harmonic transition-state theory on optB88-vdW//rev-vdW-DF2 gives the reaction Rh(PF₃)₄* → Rh(PF₃)₃* + PF₃* on Si-terminated MnP-type RhSi(011) (axes b < a < c) (remark: the same calculation in rev-vdW-DF2 missed its lab check on barriers; no saddle, as the path falls straight to the products) a log₁₀ of the forward rate constant k_f (s⁻¹) at 200 °C of 11.7, a log₁₀ of the forward rate constant k_f (s⁻¹) at 300 °C of 11.9, a log₁₀ of the forward rate constant k_f (s⁻¹) at 400 °C of 12.0 and a lg(k_rev/s⁻¹) at 300 °C, site-normalised, unit coverages of -3.9.